Calculated properties

Calculations on tetragonal LaNiCoGe2 (No. 119) with PET-OMat-S (machine-learned potential) yield a lowest zone-centre optic mode frequency (negative when imaginary) of 97.15 cm-1.

With GGA-PBE, we obtain for hexagonal Sc2CuSiN4 (No. 187) an E_form of -0.7 eV atom⁻¹.

With GGA-PBEsol, we obtain for MoNb6N7 (R-3m) a density ρ of 8.569 g/cm³, a nearest-neighbor distance averaged over all atoms of 2.179 Å, a lattice constant a of 3.095 Å, a unit-cell parameter c of 52.66 Å and a Mo-site bond length averaged over the 6 nearest neighbours of 2.163 Å.

With GGA-PBEsol, we obtain for SmAsO4 (I41/a) a V/N of 12 Å³ per atom.